First-principles data

single F adatom on the Cu(111) surface
functional: r2SCAN+rVV10
remark: not checked against measurements
ΔE_ads from the free atom (negative = exothermic): -3.974 eV

a single W adatom on Ru(0001) under 3% of biaxial tension
functional: DFT (PBEsol)
remark: the same calculation in r2SCAN+rVV10 missed its lab check on metal adatoms
ΔE_ads from the free atom (negative = exothermic): -7.914 eV

single ruthenium adatom on W(110) whose surface layer is a quarter Zn
functional: RPBE
remark: the same calculation in r2SCAN+rVV10 missed its lab check on metal adatoms; the added element's arrangement is assumed
ΔE_ads from the free atom (negative = exothermic): -6.056 eV